HSE06 run on sodium gallate [Pna2_1, #33], (010)-oriented surface, 7.2 Å thick film finished: electron affinity = 2.7 eV
LDA run on Nb4AlB [P4/mcc], neutral Nb vacancy, 24-atom cell finished: density of states within about 0.4 eV of the Fermi level = 0.687 states/eV per atom
HSE06 run on Sn2Ag5Pd [P3m1, #156], V_Sn (q = 0) (next to 3 Ag, 3 Pd and 6 Sn), 32-atom supercell finished: density of states within about 0.4 eV of the Fermi level = 0.296 states/eV per atom
HSE06 run on CaScSe2 [R-3m], (11-20) surface, 3.9 Å film finished: calculated band gap = 0.0 eV
PBEsol run on Ga4Ti2Tb [I4/mmm, #139], (101)-oriented surface, 4.2 Å thick film finished: work function = 4.4 eV
PET-OMat-S (machine-learned potential) run on SnCa3 [P6_3/m, #176] finished: shear modulus (Hill average) = 15.15 GPa, Young's modulus (Hill average) = 36.93 GPa, elastic constant C11 = 31.75 GPa, elastic constant C12 = 8.92 GPa, elastic constant C13 = 18.06 GPa, elastic constant C33 = 59.30 GPa
r2SCAN+SOC run on AlAu [P4/nmm, #129], (110)-oriented surface, 10.0 Å thick film finished: surface energy = 0.5 J/m²
AM05 run on ZnCd3S2Se2 [Cmm2, #35], Sb_Se, 1 in every 8 substituted (remark: doubtful: it includes the strain energy of another functional's geometry) finished: substitution energy = 2.4 eV
r2SCAN+rVV10 run on Cd3Mg2Se3Te2 [R3m, #160], (11-20)-oriented surface, 8.8 Å thick film finished: surface energy = 0.4 J/m²
PBEsol run on BiTeS [C2/m], (010) surface, 6.4 Å film finished: mean distance to the nearest neighbour = 2.647 Å, distance between the film's outermost nuclei = 4.576 Å, shortest distance between two atoms = 2.464 Å
MS1 run on AuSrP [P-6m2, #187] finished: calculated band gap = 0.0 eV
r²SCAN run on Sn4Pt3RhCa2 [P-4m2, #115], V_Sn (q = 0) (site 1 of 3), relative to the pure elements, supercell of 30 atoms finished: formation energy = 1.6 eV